Calculated properties

According to HSE06 ΔSCF on r2SCAN+rVV10 geometries, a surface Hf atom (bonded to 6 O, and to O of the adsorbate; 1.0 Å below the adsorbate-free surface's top heavy atom) beside reacted Si(OEt)4 (split into C6H15O3Si (on Hf and O) and C2H5O (on Hf)) on bare monoclinic HfO2(001) (coverage 0.95 per nm²) (remark: its lab check passed, but had no case like this; the surface is metastable, as it has a lower form; other products may be lower; less sure for a transition metal in a compound) has an EB(Hf 4f7/2) − EB(substrate Hf 4f7/2) of -0.16 eV.